{"formula": "amorphous In-Ga-Zn oxide (In:Ga:Zn = 3:1:2)", "case": "O atom (bonded to 2 In and 1 Zn; 2.77 Å from the defect) at an O vacancy holding one H (charge -1; as H on metal; the missing O was bonded to 3 In and 1 Zn; nearest metals Zn at 1.7 Å, In at 2.1 Å, In at 2.4 Å, In at 2.5 Å and In at 3.5 Å)", "xc": "HSE06 on r2SCAN geometries", "remark": "such values missed their lab check; a learned potential made the glass; it may ionize in a larger cell; metals trap two of the electrons, and in HSE06 such forms are almost never as stable as charge +1", "¹⁷O quadrupole coupling constant (C_Q) [MHz]": 5.97}
{"formula": "gas-phase reaction Sn(CH2Ph)Cl3 → SnCl3 + CH2Ph", "xc": "PBE0-D3(BJ)", "BDE_298 [kJ/mol]": 222.2, "entropy of reaction at 298 K and 1 bar [J/(mol K)]": 180}
{"formula": "amorphous Si3N4 with 4.3 NH2 and 4.3 NH per nm²", "case": "HfCl4 adsorbed on a full inhibitor layer of 1,2-ethanedithiol (bound by ethanedithiol + NH2* → C2H5S2* + NH3; 3.4 per nm²), 1.16 nm² cell, gas at 10 Pa", "xc": "transition-state theory on ωB97M-V//r2SCAN+rVV10", "remark": "not checked against measurements; one patch of a glass that a learned potential made; the reference layer relaxed to a lower form; the slab has a lower form; with estimated vibrations", "log10 θ_mol,eq (fractional, non-reactive) at 250 °C": -1.5}
{"formula": "zinc-blende GaAs", "sg": "F-43m", "case": "Co on Ga's site, charge -1, 3 unpaired electrons, no free-carrier scattering, 1e20 defects/cm³", "xc": "HSE06 (partly with r2SCAN force constants) + T-matrix and Boltzmann transport", "remark": "the same calculation in r2SCAN missed its lab check on dopants that give free carriers; the defect's scattering is probably a little low; leaves out scattering by the defect's spin or reorientation; the change in the bonds probably reaches beyond the atoms calculated", "drop in κ_lat at T = 300 K [%]": 12, "increase in inverse thermal conductivity at 300 K [m K/kW]": 3.0}